Computed values

Crystal & Space group & Theory & Result \\
\hline
Mg5Zr3 & P4/mmm & r²SCAN & C11 114 GPa; C12 17.8 GPa; C13 44.0 GPa; C33 67.5 GPa; C44 54.8 GPa; C66 21.2 GPa \\
C14H24Si2 & C2/m, No. 12 & r²SCAN+rVV10 & conduction-band effective mass 3.20 m_e \\